DFT results

Dy₃CuGeS₇ [P6₃] by r2SCAN shifted to the HSE06 gap → n_o(589 nm) 2.78, n (E ∥ c, λ = 589 nm) 2.71
Ba₂AuZn₃Al₄ [P-4m2] by r2SCAN meta-GGA → intraband plasma frequency 4.81 eV, Fermi velocity v_F (rms) 6.39 ×10⁵ m/s, ρ_0λ product 14.3 ×10⁻¹⁶ Ω m², minimum plasma frequency 3.69 eV, largest principal value of ω_p 5.28 eV, resistivity scaling figure of merit ρλ for the best axis 11.8 ×10⁻¹⁶ Ω m²